Calculated properties

Co (space group Fm-3m, #225), Cu_Co-C_i pair, 108-site supercell, pair separation 3.04 Å, 3 common host neighbors, C coordinated by 6 Co
functional: r2SCAN meta-GGA
atomic magnetic moment of copper: 0.03 μB
atomic magnetic moment of carbon: 0.15 μB